At the rev-vdW-DF2 level, Ta(NtBu)(NEt2)3 adsorbed on bare Ru(0001) (intact molecule, surface coverage 0.63 nm^-2) shows a shortest Ta(adsorbate)-Ru(surface) bond length of 2.51 angstrom.